tetragonal Zn₃PbS₄ in I4̄2m, tetragonal was studied in r2SCAN, where its static dielectric constant κ equals 10.4.